Calculated properties

NiMo3Zr2 (R-3m)
functional: EAM (force field)
remark: doubtful: it relaxed to a cell whose proportions differ from the given one's by over 8%
lowest optical phonon at the zone centre (negative if imaginary): 64.14 cm⁻¹

NiPbO3 (Pm-3m)
functional: HSE12s
lowest optical phonon at the zone centre (negative if imaginary): -60.20 cm⁻¹

Ba3As2S8 (P-3m1)
functional: DFT-PBEsol
lowest optical phonon at the zone centre (negative if imaginary): -57.17 cm⁻¹
onset of strong absorption (10 per μm): 2.846 eV
reflectance at 589 nm: 23.26 %
refractive index at 589 nm: 2.846
extinction coefficient at 589 nm: 0.204
refractive index at 193 nm: 2.074

SrPbPBr (R3m)
functional: N12
lowest optical phonon at the zone centre (negative if imaginary): 60.64 cm⁻¹

ordered In0.5Sc0.5BN2 (I-42m)
functional: MACE-MPA-0 (machine-learned potential)
lowest optical phonon at the zone centre (negative if imaginary): 193.7 cm⁻¹

Al6NiRuTi4 (Imm2)
functional: MACE-MPA-0 (machine-learned potential)
lowest optical phonon at the zone centre (negative if imaginary): 79.05 cm⁻¹

Mn2PdCoFe4 (I4/mmm)
functional: PET-OMat-S (machine-learned potential)
lowest optical phonon at the zone centre (negative if imaginary): 132.9 cm⁻¹

TiZnCu2Se4 (I-42m)
functional: vdW-DF-cx
lowest optical phonon at the zone centre (negative if imaginary): 40.08 cm⁻¹

Nb2CrCN2 (P-3m1)
functional: MACE-MPA-0 (machine-learned potential)
lowest optical phonon at the zone centre (negative if imaginary): 90.46 cm⁻¹

Ni5Al6 (Immm)
functional: PET-OMat-S (machine-learned potential)
lowest optical phonon at the zone centre (negative if imaginary): 135.2 cm⁻¹

Ca2Al2S5 (P-3m1)
functional: PET-MAD-S 1.6+D3(BJ) (machine-learned potential)
lowest optical phonon at the zone centre (negative if imaginary): 58.72 cm⁻¹

Ru3Ti5 (P4/mmm)
functional: PET-OMat-S (machine-learned potential)
lowest optical phonon at the zone centre (negative if imaginary): 81.70 cm⁻¹